Within r2SCAN, interstitial H near the monoclinic HfO2(001)/amorphous SiO2 interface (0.2 Å from interface 2 in a-SiO2, bonded to 1 O for q = +2 and to 1 Hf + 1 Si for q = -1) (remark: one site in one model; the same calculation in HSE06 missed its lab check) is found to have a (+1/-1) charge transition level above the VBM of monoclinic HfO2 of 3.30 eV.